Computed values

crystal  space group  theory  result
monoclinic Cu<sub>2</sub>Ag<sub>3</sub>Zn<sub>4</sub>  C2/m, no. 12  r2SCAN meta-GGA  volume 14.4 Å³ per atom
Sc2RhSn6  Cmmm  r2SCAN meta-GGA  permittivity at 633 nm (ε1) -2.0; permittivity at 633 nm (ε2) 24
tetragonal Ca<sub>3</sub>NpN<sub>4</sub>  I4/mmm, no. 139  r2SCAN meta-GGA  energy of formation -1.42 eV per atom
tetragonal La<sub>2</sub>Au<sub>3</sub>GaAl<sub>4</sub>  P-4m2, no. 115  r2SCAN meta-GGA  mean Bader basin volume (La) 22.4 Å³; mean Bader basin volume (Au) 33.2 Å³; mean Bader basin volume (Ga) 23.2 Å³; mean Bader basin volume (Al) 9.7 Å³
CrCoPt2  I4/mmm  r²SCAN with spin–orbit coupling  orbital moments (spins along c, Cr) 0.023 μB; orbital moments (spins along c, Co) 0.081 μB; orbital moments (spins along [110], Cr) 0.043 μB; orbital moments (spins along [110], Co) 0.059 μB
RuPb2Cl8  C2/m  r²SCAN+rVV10  mean electron mass 28.00 electron masses
tetragonal CeNi<sub>2</sub>Sn<sub>2</sub>  I4/mmm, no. 139  r2SCAN meta-GGA  interband ε2 (0.5 eV) 57; interband ε2 (0.75 eV) 34; interband ε2 (1 eV) 19; interband ε2 (1.25 eV) 16; interband ε2 (1.5 eV) 14; interband ε2 (2 eV) 9.0
Nb2VW3Mo6  Immm  r2SCAN meta-GGA  resistivity times mean free path along worst axis 10.5 ×10⁻¹⁶ Ω m²
orthorhombic Ti<sub>3</sub>PtC  Cmcm, no. 63  r2SCAN meta-GGA  permittivity at 633 nm (ε1) -0.99; permittivity at 633 nm (ε2) 20
luneburgite Mg<sub>3</sub>[BPO<sub>4</sub>(OH)<sub>3</sub>]<sub>2</sub>·6H<sub>2</sub>O  -  r²SCAN+rVV10  elastic constant (C24) -1.3 GPa; elastic constant (C25) 0.1 GPa; elastic constant (C26) 1.0 GPa; elastic constant (C34) 10.0 GPa; elastic constant (C35) 12.7 GPa; elastic constant (C36) 4.9 GPa
tetragonal Ag<sub>6</sub>ZnIn  P4/mmm, no. 123  r2SCAN meta-GGA  mean Bader charge (Ag) -0.13 e; mean Bader charge (Zn) 0.32 e; mean Bader charge (In) 0.45 e
orthorhombic Na<sub>2</sub>SiN<sub>2</sub>  Ibam, no. 72  r²SCAN shifted to the HSE06 gap  onset of direct absorption at 1 per μm 4.70 eV; calculated onset above band gap 1.12 eV; onset of direct absorption at 10 per μm 5.55 eV; direct absorption at 589 nm 0.00 per μm; efficiency of an ideal solar cell 0.5 μm thick by direct absorption 0.0 %
alpha-Cs2CdI4  P21/m  r²SCAN+rVV10  energy above hull 0.0 meV/atom; cohesive energy 2.59 eV/atom; density 4.43 g/cm³; formation energy with spin-orbit coupling -1.339 eV/atom
cubic Co<sub>4</sub>PdSe<sub>8</sub>  F-43m, no. 216  r2SCAN meta-GGA  absorption of a small sphere in water (400 to 700 nm) 17 μm²/μm³; absorption of a small sphere in water (700 to 1350 nm) 8.9 μm²/μm³
trigonal CsLuMo<sub>2</sub>O<sub>8</sub>  P-3m1, no. 164  r2SCAN meta-GGA  mean Bader basin volume (Cs) 36.4 Å³; mean Bader basin volume (Lu) 12.0 Å³; mean Bader basin volume (Mo) 11.6 Å³; mean Bader basin volume (O) 19.6 Å³
rhombohedral Y<sub>2</sub>GaS  R-3m, no. 166  r2SCAN meta-GGA  volume 23.3 Å³ per atom
rhombohedral AgMn<sub>3</sub>Sn<sub>2</sub>S<sub>8</sub>  R3m, no. 160  r2SCAN meta-GGA  elastic constant (C11) 96.6 GPa; elastic constant (C12) 51.8 GPa; elastic constant (C13) 50.6 GPa; elastic constant (C33) 122 GPa; elastic constant (C44) 15.4 GPa; elastic constant (C14) 10.9 GPa
CaCu3Sn2  C2/m  r2SCAN meta-GGA  states at the Fermi level 0.35 per eV per atom
monoclinic As<sub>4</sub>Se<sub>2</sub>S<sub>3</sub>  C2/c, no. 15  r²SCAN+rVV10  field gradient Vzz (Se) -39.4 ×10²¹ V/m²; field gradient's asymmetry (Se) 0.50
orthorhombic Pt<sub>5</sub>Ga<sub>3</sub>  Pbam, no. 55  r2SCAN meta-GGA  electrons per atom (filled shells, Pt 5d) 9.0; band centre from the Fermi level (filled shells, Pt 5d) -3.88 eV; electrons per atom (filled shells, Ga 4s) 1.1; band centre from the Fermi level (filled shells, Ga 4s) -8.00 eV; electrons per atom (filled shells, Ga 4p) 2.2; band centre from the Fermi level (filled shells, Ga 4p) -5.20 eV
triclinic C<sub>10</sub>H<sub>12</sub>Br<sub>4</sub>CoN<sub>2</sub>  P-1, no. 2  r²SCAN+rVV10  energy above hull 166 meV/atom; cohesive energy 4.52 eV/atom; density 2.32 g/cm³
Ir3Ga4  R-3m  r2SCAN meta-GGA  mean Bader charge (Ir) -1.03 e; mean Bader charge (Ga) 0.78 e
orthorhombic Sr<sub>2</sub>RhIrGe<sub>2</sub>  Ibam, no. 72  r²SCAN+rVV10  energy of formation -0.70 eV per atom
tetragonal RuCuAl<sub>2</sub>  P4/mmm, no. 123  r2SCAN meta-GGA  interband ε2 (0.5 eV) 54; interband ε2 (0.75 eV) 25; interband ε2 (1 eV) 21; interband ε2 (1.25 eV) 17; interband ε2 (1.5 eV) 14; interband ε2 (2 eV) 9.7
tetragonal BaPdPtIn<sub>2</sub>  P4/nmm, no. 129  r2SCAN meta-GGA  states at the Fermi level 0.57 per eV per atom
rhombohedral Sr<sub>3</sub>Cu<sub>2</sub>  R-3, no. 148  r2SCAN meta-GGA  elastic constant (C11) 33.1 GPa; elastic constant (C12) 13.7 GPa; elastic constant (C13) 15.4 GPa; elastic constant (C33) 42.9 GPa; elastic constant (C44) 13.2 GPa; elastic constant (C14) -2.0 GPa
tetragonal FeNi<sub>2</sub>ZnN  P4/mmm, no. 123  r2SCAN meta-GGA  field gradient Vzz (Fe) -3.30 ×10²¹ V/m²; field gradient's asymmetry (Fe) 0.00; field gradient Vzz (Ni) -3.12 ×10²¹ V/m²; field gradient's asymmetry (Ni) 0.12; quadrupole coupling size (Ni) 12.2 MHz; highest NQR line (Ni) 6.13 MHz
monoclinic C<sub>7</sub>H<sub>3</sub>Br<sub>2</sub>N  C2/m, no. 12  r²SCAN+rVV10 shifted to the HSE06 gap  refractive index at long wavelengths 1.88; electronic permittivity 3.54; refractive index at 589 nm 1.94; birefringence at long wavelengths 0.469; birefringence at 589 nm 0.530; Abbe number 20
cubic LuPu<sub>2</sub>O<sub>4</sub>  Fd-3m, no. 227  r²SCAN+U  interband ε2 (0.5 eV) 0.80; interband ε2 (0.75 eV) 2.4; interband ε2 (1 eV) 6.0; interband ε2 (1.25 eV) 5.8; interband ε2 (1.5 eV) 4.4; interband ε2 (2 eV) 3.3
monoclinic Zr<sub>3</sub>Ni<sub>2</sub>Si<sub>4</sub>  C2/m, no. 12  r2SCAN meta-GGA  permittivity at 633 nm (ε1) 3.9; permittivity at 633 nm (ε2) 21
rhombohedral Mg<sub>2</sub>Ir<sub>3</sub>Ge  R-3m, no. 166  r2SCAN meta-GGA  reflectance (450 nm) 60 %; reflectance (550 nm) 60 %; reflectance (633 nm) 59 %; reflectance (650 nm) 59 %
CsRb2Pb2Br7  C2/m  r²SCAN+rVV10  volume 41.1 Å³ per atom